compound, symmetry, theory, maximum ρλ over the transport axes [×10⁻¹⁶ Ω m²]
TiCrRh₆, "P4/mmm, tetragonal", r2SCAN, 11.8
La₂PdZn, "P2₁/m, monoclinic", r2SCAN, 25.0
SrAgSn₃, "I4mm, tetragonal", r2SCAN, 74.9
Sr₂CuAg, "Amm2, orthorhombic", r2SCAN, 24.1
Y₄Cu₂S, "C2/m, monoclinic", r2SCAN, 58.1
Pt₃AuB, "C2/m, monoclinic", r2SCAN, 15.0
YScZn, "P6₃/mmc, hexagonal", r2SCAN, 103
Ta2S, Pbcm, r2SCAN, 67.9